Computed values

1. RbInBiH in R3m, No. 160, neutral bismuth antisite on the indium site, 32-atom supercell, elemental reference states: N12 (remark: doubtful: it includes the strain energy of another functional's geometry) defect formation enthalpy ΔHf 0.72 eV
2. SrGa4O7 in Pmn21, No. 31, neutral oxygen monovacancy (site 4 of 4), 48-atom supercell, elemental reference states: SevenNet-0+D3(BJ) (machine-learned potential) defect formation enthalpy ΔHf 4.72 eV
3. Sn2HgS3 in I4/mmm, No. 139, neutral tin antisite on the sulfur site (next to 4 Hg and 2 Sn), 30-atom supercell, elemental reference states: hybrid DFT (HSE06) (remark: doubtful: it includes the strain energy of another functional's geometry) defect formation enthalpy ΔHf -0.32 eV
4. Hg2ZnSeTe2 in P3m1, neutral Se-on-Hg antisite (next to 4 Te), 24-atom cell, from the pure elements: DFT-PBEsol defect formation enthalpy ΔHf 1.82 eV